First-principles data

Ba₄K₂O₅ [R3̄m] | r²SCAN+rVV10 | volume: 20.6 Å³/atom